Computed values

We ran DFT (r2SCAN) on Sr2CaMoO6 (P21/c) and found that its mass per unit volume is 4.90 g/cm³, its formation energy with respect to competing phases is -21 meV/atom and its E_coh per atom is 5.77 eV/atom. When tetragonal MgCr₂B₂ (I4/mmm) is calculated with DFT (r2SCAN), the elastic shear modulus is 51.5 GPa and the tensile modulus is 132 GPa.